Compound; Space group; System; Method; Average volume per atom [Å³ per atom]
Hg1 P4 Pb3 V1; P-43m; at 4 GPa; PET-MAD-S 1.6 (machine-learned potential); 26